DFT results

Calculations on In₃Pd₂ (P3̄m1, no. 164) with DFT (PBEsol) yield a density of states within about 0.2 eV of the Fermi level of 0.310 states/eV per atom.
With DFT (PBE), we obtain for Cu₇Ni (Cmmm, no. 65) (4 GPa) a density of states within about 0.2 eV of the Fermi level of 0.372 states/eV per atom.
Calculations on Au₄Ru (R3̄m, no. 166) with DFT (PBE) yield a density of states within about 0.2 eV of the Fermi level of 0.677 states/eV per atom, a spin polarisation near the Fermi level of 3.85 % and a largest spin moment on one atom of 0.903 μB.
Calculations on delta′-niobium nitride (P6₃/mmc, no. 194) (biaxially strained by -2% in the (101̄0) plane) with DFT (PBEsol) yield a density of states within about 0.2 eV of the Fermi level of 0.203 states/eV per atom, a mean Fermi velocity of 5.113 10⁵ m/s, an energy relative to the unstrained cell of 19.56 meV/atom and a mean in-plane stress, positive in tension of -14.95 GPa.
Calculations on TaTiC₂ (C2/m, no. 12) ([001] axis strained uniaxially by +2.25%) with DFT (r2SCAN) yield a density of states within about 0.2 eV of the Fermi level of 0.275 states/eV per atom, an energy relative to the unstrained cell of 8.479 meV/atom and a uniaxial stress, positive in tension of 11.35 GPa.
With DFT (LDA), we obtain for Al₄CuIr (P4/mmm, no. 123) a density of states within about 0.2 eV of the Fermi level of 0.414 states/eV per atom.
With revPBE, we obtain for AgCo₄Rh (P6̄, no. 174) a density of states within about 0.2 eV of the Fermi level of 0.820 states/eV per atom, a spin polarisation near the Fermi level of -67.08 % and a largest spin moment on one atom of 1.890 μB.
With DFT (r2SCAN), we obtain for Ni₂Th (Fd3̄m, no. 227) a density of states within about 0.2 eV of the Fermi level of 0.969 states/eV per atom, a shear modulus (Hill average) of 42.96 GPa, a Young's modulus (Hill average) of 116.8 GPa, an elastic constant C11 of 184.6 GPa, an elastic constant C12 of 114.7 GPa and an elastic constant C44 of 49.29 GPa.